Calculated properties

Hg3 Mg1 O4 (space group P4̄3m) | HISS | lowest optical phonon at the zone centre (negative if imaginary) 40.37 cm⁻¹
Bi2 S3 (space group P2₁/m), lattice fixed to that of Bi₂Se₃ | HSE | lowest optical phonon at the zone centre (negative if imaginary) 23.27 cm⁻¹
Hf1 Mg1 Zn1 (space group P4/nmm) | HISS | lowest optical phonon at the zone centre (negative if imaginary) 92.12 cm⁻¹
As2 Br2 O6 Ti1 (space group P3̄) | rVV10 (remark: doubtful: the cells may differ in a second way, such as a distortion that only some of them made, so their differences needn't come from the stated change) | lowest optical phonon at the zone centre (negative if imaginary) 75.03 cm⁻¹
Ga1 Hf1 Mg1 Rh1 (space group F4̄3m) | r²SCAN | lowest optical phonon at the zone centre (negative if imaginary) 100.6 cm⁻¹
pyrite-type MgO₂ | SevenNet-0 (machine-learned potential) | lowest optical phonon at the zone centre (negative if imaginary) 169.7 cm⁻¹
C1 Cl2 In2 (space group P3̄m1) | r²SCAN | lowest optical phonon at the zone centre (negative if imaginary) 83.51 cm⁻¹
Ge5 Si3 (space group R3m), +1.2% [112̄0] uniaxial strain | GFN1-xTB (tight binding) | lowest optical phonon at the zone centre (negative if imaginary) 48.52 cm⁻¹
Ag2CdSiS4 (space group Pmn21), -0.8% biaxial strain in the (010) plane | HSE | lowest optical phonon at the zone centre (negative if imaginary) 34.07 cm⁻¹
MnP-type PtGe, (001) plane strained biaxially by -3% | GGA-PBEsol | lowest optical phonon at the zone centre (negative if imaginary) 62.64 cm⁻¹
TiSi2-type TiGe₂, -0.5% [001] uniaxial strain | r²SCAN | lowest optical phonon at the zone centre (negative if imaginary) 96.45 cm⁻¹
Ba1 Cu2 Mg1 P2 (space group P3̄m1), (112̄0) plane strained biaxially by -0.5% | r²SCAN | lowest optical phonon at the zone centre (negative if imaginary) 80.34 cm⁻¹
RuB2 (space group Pmmn), -0.5% biaxial strain in the (100) plane | GGA-PBEsol | lowest optical phonon at the zone centre (negative if imaginary) 137.1 cm⁻¹
Heusler MnFe₂Si, +1.6% (110) biaxial strain, out-of-plane dimension fixed | GGA-PBEsol | lowest optical phonon at the zone centre (negative if imaginary) 230.5 cm⁻¹
Ba3 Mn2 S6 (space group I4/mmm) | r²SCAN | lowest optical phonon at the zone centre (negative if imaginary) 44.89 cm⁻¹
H1 I2 K1 (space group I4/mcm) | r²SCAN | lowest optical phonon at the zone centre (negative if imaginary) 28.91 cm⁻¹ | mean electronic relative permittivity 3.325 | long-wavelength refractive index (mean over directions) 1.823 | birefringence (extraordinary less ordinary index) -0.267